| formula | symmetry | system | theory | remark | result |
|---|---|---|---|---|---|
| hexagonal moly disilicide | - | Si-site F, in the growth that favours it most, with chemical potentials relative to the elements of -4.11 eV for F and -0.49 eV for Si | r2SCAN with HSE06 band edges | an unsure finite-size correction; not checked against measurements | formation energy with Fermi level at valence band top (charge -3) 4.05 eV; formation energy with Fermi level at valence band top (charge -5) 5.00 eV |
| ferroelectric lithium metatantalate | - | Li-site Ge, in the growth that favours it most, with chemical potentials relative to the elements of 0 eV for Ge and -2.5 eV for Li | r2SCAN with HSE06 band edges | not checked against measurements | formation energy with Fermi level at valence band top (charge +3) -9.61 eV; formation energy with Fermi level at valence band top (charge +2) -5.02 eV; formation energy with Fermi level at valence band top (charge +1) -1.67 eV; formation energy with Fermi level in mid gap -1.45 eV |
| rhombohedral ZnInGaO₄ (IGZO) | #160 | Zn-site P, in the growth that favours it most, with chemical potentials relative to the elements of -1.35 eV for P and -0.21 eV for Zn | r2SCAN with HSE06 band edges | an unsure finite-size correction; not checked against measurements | formation energy with Fermi level at valence band top (charge +3) -7.37 eV; formation energy with Fermi level in mid gap -2.83 eV |
| HfZrO4 | P-1 | P on Zr's site, an ordered alloy, in the growth that favours it most, with chemical potentials relative to the elements of 0 eV for P and -4.17 eV for Zr | r2SCAN with HSE06 band edges | not checked against measurements | formation energy with Fermi level at valence band top (charge +1) -0.21 eV; formation energy with Fermi level at valence band top (charge 0) 3.24 eV; formation energy with Fermi level at valence band top (charge -1) 5.97 eV; formation energy with Fermi level in mid gap 2.47 eV |
| rhombohedral Pb₂ZrTiO₆ (lead zirconate titanate 50/50) | #160 | As at an interstitial site, in the growth that favours it most, with chemical potentials relative to the elements of -0.07 eV for As | r2SCAN with HSE06 band edges | a lower state may be missing; an unsure finite-size correction; not checked against measurements | formation energy with Fermi level at valence band top (charge +5) -5.96 eV |
| wurtzite zinc(II) oxide | #186 | Zn-site Ta, in the growth that favours it most, with chemical potentials relative to the elements of -2.73 eV for Ta and 0 eV for Zn | r2SCAN with HSE06 band edges | an unsure finite-size correction; not checked against measurements | formation energy with Fermi level at valence band top (charge +3) -4.92 eV; formation energy with Fermi level in mid gap -1.11 eV |
| α-trisilicon tetranitride | - | N-site As, on the 6c site with 3 Si neighbours at a mean 1.73 Å, in the growth that favours it most, with chemical potentials relative to the elements of -0.09 eV for As and -2.11 eV for N | r2SCAN with HSE06 band edges | not converged with the cell's size; an unsure finite-size correction; not checked against measurements | formation energy with Fermi level at valence band top (charge +4) 1.74 eV; formation energy with Fermi level at valence band top (charge +3) 1.87 eV |
| CdI2-type hafnium disulphide | - | As at an interstitial site, with the pure elements as reservoirs | DFT-HSE06 | a lower state may be missing; not checked against measurements | formation energy with Fermi level at valence band top (charge +1) 1.67 eV; formation energy with Fermi level at valence band top (charge -1) 4.74 eV |
| bixbyite indium sesquioxide | - | In-site Pd, on the 8a site with 6 O neighbours at a mean 2.18 Å, in the growth that favours it most, with chemical potentials relative to the elements of -0.08 eV for Pd and -2.98 eV for In | r2SCAN with HSE06 band edges | not checked against measurements | formation energy with Fermi level at valence band top (charge +1) -1.47 eV; formation energy with Fermi level in mid gap -0.17 eV |
| zinc-blende ZnSe | - | P at an interstitial site, in the growth that favours it most, with chemical potentials relative to the elements of 0 eV for P | r2SCAN with HSE06 band edges + a polaron self-interaction correction | a lower state may be missing; not checked against measurements | formation energy with Fermi level at valence band top (charge 0) 3.41 eV; formation energy with Fermi level in mid gap 3.41 eV |
| zinc-blende InAs | F-43m | interstitial C, in the growth that favours it most, with chemical potentials relative to the elements of 0 eV for C | r2SCAN+rVV10 with HSE06 band edges | a lower state may be missing; not checked against measurements | formation energy with Fermi level at valence band top (charge +3) 5.40 eV; formation energy with Fermi level at valence band top (charge +2) 4.55 eV; formation energy with Fermi level at valence band top (charge +1) 4.49 eV; formation energy with Fermi level in mid gap 4.70 eV |
| hexagonal molybdenum(IV) telluride | - | Mo-site Ru, in the growth that favours it most, with chemical potentials relative to the elements of -1.24 eV for Ru and -0.92 eV for Mo | r2SCAN+rVV10 with HSE06 band edges | a lower state may be missing; not checked against measurements | formation energy with Fermi level at valence band top (charge -1) 2.52 eV; formation energy with Fermi level at valence band top (charge -2) 3.95 eV |
| cubic SrTiO3 | Pm-3m | Ru on Ti's site, with the pure elements as reservoirs | DFT-HSE06 | not converged with the cell's size; a hybrid suits this metal reservoir poorly; not checked against measurements | formation energy with Fermi level at valence band top (charge +4) 3.68 eV |
| beta-gallia | - | Ag at an interstitial site, in the growth that favours it most, with chemical potentials relative to the elements of 0 eV for Ag | r2SCAN with HSE06 band edges | a lower state may be missing; the defect may not keep this charge in a larger cell; an unsure finite-size correction; not checked against measurements | formation energy with Fermi level at valence band top (charge +4) -0.59 eV |
| hexagonal boron nitride | - | B-site Re, in the growth that favours it most, with chemical potentials relative to the elements of 0 eV for Re and -1.77 eV for B | r2SCAN+rVV10 with HSE06 band edges | not converged with the cell's size; not checked against measurements | formation energy with Fermi level at valence band top (charge +1) 4.24 eV; formation energy with Fermi level at valence band top (charge 0) 6.52 eV; formation energy with Fermi level at valence band top (charge -1) 10.50 eV; formation energy with Fermi level at valence band top (charge -2) 15.61 eV; formation energy with Fermi level in mid gap 6.52 eV |
| cubic diamond (carbon) | - | Li at an interstitial site, in the growth that favours it most, with chemical potentials relative to the elements of -0.26 eV for Li | r2SCAN with HSE06 band edges | a lower state may be missing; not checked against measurements | formation energy with Fermi level at valence band top (charge +1) 4.11 eV; formation energy with Fermi level at valence band top (charge 0) 8.70 eV; formation energy with Fermi level in mid gap 6.76 eV |
| hexagonal lanthanum(III) oxide | #164 | O-site B, on the 1a site with 6 La + 6 O neighbours at a mean 2.94 Å, with the pure elements as reservoirs | DFT-HSE06 | not checked against measurements | formation energy with Fermi level at valence band top (charge +3) -2.50 eV; formation energy with Fermi level at valence band top (charge +1) 4.59 eV; formation energy with Fermi level at valence band top (charge -1) 12.19 eV; formation energy with Fermi level at valence band top (charge -2) 16.41 eV; formation energy with Fermi level at valence band top (charge -3) 21.10 eV |
| zinc-blende GaP | F-43m | interstitial Ti, in the growth that favours it most, with chemical potentials relative to the elements of -1.6 eV for Ti | r2SCAN with HSE06 band edges | a lower state may be missing; an unsure finite-size correction; not checked against measurements | formation energy with Fermi level at valence band top (charge +3) 1.43 eV |
| wurtzite aluminium nitride | #186 | N-site Si, with the pure elements as reservoirs | DFT-HSE06 | an unsure finite-size correction; not checked against measurements | formation energy with Fermi level at valence band top (charge +5) 0.47 eV |
| tetragonal magnesium difluoride | - | P at an interstitial site, with the pure elements as reservoirs | DFT-HSE06 | a lower state may be missing; not checked against measurements | formation energy with Fermi level at valence band top (charge -1) 14.00 eV; formation energy with Fermi level at valence band top (charge -3) 30.48 eV |
| rhombohedral molybdenum(IV) sulfide | - | Mo-site Ni, in the growth that favours it most, with chemical potentials relative to the elements of -0.71 eV for Ni and -2.27 eV for Mo | r2SCAN+rVV10 with HSE06 band edges | an unsure finite-size correction; not checked against measurements | formation energy with Fermi level at valence band top (charge -3) 6.50 eV; formation energy with Fermi level at valence band top (charge -4) 8.41 eV |
| rhombohedral lanthanum aluminum oxide | - | O-site Cl, in the growth that favours it most, with chemical potentials relative to the elements of -3.44 eV for Cl and -5.45 eV for O | r2SCAN with HSE06 band edges | not converged with the cell's size; not checked against measurements | formation energy with Fermi level at valence band top (charge +1) -0.31 eV; formation energy with Fermi level in mid gap 2.35 eV |
| alpha-germanium | - | H at an interstitial site, in the growth that favours it most, with chemical potentials relative to the elements of -0.71 eV for H | r2SCAN with HSE06 band edges | an unsure finite-size correction; not checked against measurements | formation energy with Fermi level at valence band top (charge +1) 1.84 eV; formation energy with Fermi level at valence band top (charge 0) 2.44 eV; formation energy with Fermi level at valence band top (charge -1) 2.68 eV; formation energy with Fermi level in mid gap 2.22 eV |
| monoclinic HfO2 | P21/c | Be on Hf's site, in the growth that favours it most, with chemical potentials relative to the elements of -4.85 eV for Be and -9.21 eV for Hf | r2SCAN with HSE06 band edges | not checked against measurements | formation energy with Fermi level at valence band top (charge +2) 2.87 eV; formation energy with Fermi level at valence band top (charge +1) 3.66 eV; formation energy with Fermi level at valence band top (charge -2) 6.93 eV; formation energy with Fermi level in mid gap 1.25 eV |